Simulation summary

uncovered (110) face of tungsten, surface W atom (bonded to 10 W, and to Cl of the adsorbate; level with the adsorbate-free surface's top heavy atom; one of 6 alike) beside reacted Cl2 (split into 2 × Cl (on W)), adsorbed at an areal density of 0.88/nm² | r2SCAN+rVV10 (remark: other products may be lower) | d_min(W–W): 2.65 angstrom | d_max(W–W): 3.19 angstrom | tungsten–chlorine bond distance to the adsorbate: 2.57 angstrom